Simulation summary

Mn3Ga2O8 in C2/m | Boltzmann equation in the hybrid HSE06 | proportion of lattice thermal conductivity due to interband phonon tunnelling at 300 K (Boltzmann transport, HSE06) 4.09 % | average frequency-normalised phonon broadening at 300 K at the HSE06 level 1.7 %
In₆Se₇ in P2₁/m, No. 11 | DFT-r2SCAN | theoretical density 6.01 g/cc | decomposition energy (negative if stable) 40 meV atom⁻¹ | E_coh per atom 3.11 eV per atom
Ag₂BiCuTe₄ in I-42m, No. 121 | r2SCAN+rVV10 | formation energy from the elements -0.02 eV per atom
Y₂Au₂In(211) surface in P4/mbm, No. 127 | DFT-r2SCAN | WF 3.54 eV
In₂TiO₅ in Pnma, No. 62, temperature: 300, mass of: Ti, mass: 178.5 | Boltzmann equation in the hybrid HSE06, with Ti's mass set to 178.5 | relative coherence contribution to the lattice thermal conductivity at 300 K (BTE, HSE06, mass of one element modified) 15.30 % | four-phonon scattering fraction for heat-carrying phonons at 300 K (BTE, HSE06, one element's mass changed) 7.7 % | phonon mean free path at 50% cumulative lattice thermal conductivity at 300 K (BTE, HSE06, one element's mass changed) 42.0 nm | lattice thermal conductivity along the a axis at 300 K from the Boltzmann transport equation using HSE06, with the mass of one element altered 4.16 W/m-K | b-axis lattice thermal conductivity κ_lat at 300 K with mass substitution on one element (HSE06, phonon BTE) 5.42 W/m-K | c-axis lattice thermal conductivity κl at T = 300 K from Boltzmann transport with the HSE06 hybrid functional and a modified mass for one element 3.73 W/m-K
SrZn₃O₄ in Cm, No. 8 | DFT-r2SCAN | lattice contribution to the thermal conductivity along a at 300 K (Boltzmann transport, r2SCAN functional) 3.26 W/m-K | lattice thermal conductivity along the b axis at 300 K (BTE, r2SCAN) 5.17 W/m-K | c-axis κ_lat at 300 K from first-principles Boltzmann transport (r²SCAN) 3.80 W/m-K | κ-weighted median phonon MFP (r2SCAN, BTE, 300 K) 27.0 nm | mean κ_lat at 300 K with no phonon–isotope scattering (r2SCAN phonon BTE) 4.03 W/m-K | 4ph scattering rate Γ_4ph normalised by the total rate for heat-carrying modes at 300 K (BTE with r2SCAN force constants) 15.3 %
BiInTe in Pnma, No. 62 | r2SCAN+rVV10 | lattice contribution to the thermal conductivity along a at 300 K (Boltzmann transport, r2SCAN functional) 1.86 W/m-K | lattice thermal conductivity along the b axis at 300 K (BTE, r2SCAN) 4.19 W/m-K | c-axis κ_lat at 300 K from first-principles Boltzmann transport (r²SCAN) 1.15 W/m-K | κ-weighted median phonon MFP (r2SCAN, BTE, 300 K) 49.2 nm | mean κ_lat at 300 K with no phonon–isotope scattering (r2SCAN phonon BTE) 2.41 W/m-K | 4ph scattering rate Γ_4ph normalised by the total rate for heat-carrying modes at 300 K (BTE with r2SCAN force constants) 11.1 %
NaLaScSbO₆ in Pc, No. 7 | Meep, on r2SCAN with the gap of HSE06 | WGP ER (λ = 193 nm) 9.0 dB | transmission of the wire grid at 193 nm 39 %
Ga₄As₃P(211) surface in P-43m, No. 215 | r2SCAN+rVV10 | surface formation energy 1.17 J/m^2
RuSb3O7 in C2 | DFT-r2SCAN | absorption length at 30.4 nm (TDDFT) 19.8 nm | absorption length at 58.4 nm (TDDFT) 9.5 nm | 30.4 nm reflectivity calculated with time-dependent DFT 0.62 % | 58.4 nm reflectivity calculated with time-dependent DFT 9.7 %
HfTi₂O in Cmmm, No. 65 | DFT-r2SCAN | theoretical density 8.31 g/cc | decomposition energy (negative if stable) -45 meV atom⁻¹ | E_coh per atom 6.20 eV per atom | density of states at the Fermi level 0.48 per eV per atom
AgCuAl₂S₄ in I-42m, No. 121 | perturbation theory (r2SCAN) | high-frequency dielectric constant used as input to AMSET 5.6